Sn$_{2}$Si$_{2}$GeC$_{3}$ [Cm] by PET-MAD-S 1.6 (machine-learned potential) (remark: doubtful: the cell and its end members may not have kept one structure) → mixing energy relative to SnSiGe$_{2}$ and SnSiC$_{2}$ in the Imm2 structure -13.06 meV atom⁻¹
Sn$_{2}$Si$_{2}$Ge$_{3}$C [Cm] by DFT-PBE (remark: doubtful: the cell and its end members may not have kept one structure) → mixing energy relative to SnSiGe$_{2}$ and SnSiC$_{2}$ in the Imm2 structure 156.4 meV atom⁻¹